First-principles data

At the r²SCAN+rVV10 level, K2PbCd2Te4 (#12) shows an atomic volume of 34.8 Å³ per atom.